Calculations on zinc-blende boron monophosphide (F-43m) with r²SCAN yield an energy of formation of -0.49 eV per atom. In the lab, BP (F-43m) shows a formation enthalpy of -0.598 eV/atom (cubic, 298 K).
Calculations on a C49 zirconium disilicide(001) slab (5.5 Å film) with r²SCAN (remark: doubtful: it includes the strain energy of another functional's geometry) yield a surface energy of 1.70 J/m².
Calculations on a sheet of WS2 with PBE yield an electron affinity of 3.66 eV.
With PBE+D3(BJ), we obtain for Ga2SeS (P3m1) a lattice constant a of 3.694 Å, a lattice constant c of 15.62 Å, a density of 4.505 g/cm³, a mean distance to the nearest neighbour of 2.418 Å and a mean spacing of the layers of 7.812 Å.
Calculations on a magnesia(110) slab (F-43m) (9.8 Å film) with HSE06@PBE yield an ionization potential of 6.91 eV. When MgO (Fm-3m) is measured, the ionisation energy is 9.1 eV (UPS).
Calculations on a PbSnSTe(11-20) slab (R3m) (6.6 Å film) with HSE06@PBE yield a calculated smallest direct gap of 1.075 eV.
Calculations on ordered AlP0.25As0.75 (Pmm2) with PET-OMAD-S (machine-learned potential) yield a volume of 22.2 Å³ per atom.
With GFN1-xTB (tight binding), we obtain for Ga5AlP6 (P1) a volume of 22.3 Å³ per atom.
With PBEsol, we obtain for a neutral Zr-on-W antisite in ZrWSi (P31m) (27-atom cell, from the pure elements) a defect formation energy of -0.19 eV.
With LDA, we obtain for SrCoO2 (P3121) a net moment of 0.74 μB per atom.
Calculations on the (001) surface of rock-salt SrS (Fm-3m) (12.0 Å film) with r²SCAN yield an ionization potential of 4.74 eV.
With PBE, we obtain for InGa2Sb3 (Imm2) an energy of formation of -0.14 eV per atom.
With LDA, we obtain for a neutral Co-on-Ni antisite defect (CoNi) in Fe3Co2Ni (P4/mmm) (24-atom cell) a mean outward shift of the defect site's first shell of neighbours of -0.002 Å and a largest shift of a host atom of 0.023 Å.
With PBE, we obtain for a Ni2InSb(100) slab (Pmn2_1) (3.8 Å film) a work function of 4.25 eV.
Calculations on a GaAl2P3(100) slab (I-4m2) (3.9 Å film) with LDA yield an ionization potential of 6.08 eV.
With PBE+U, we obtain for ZnCdS2 (P-4m2) a volume of 22.7 Å³ per atom.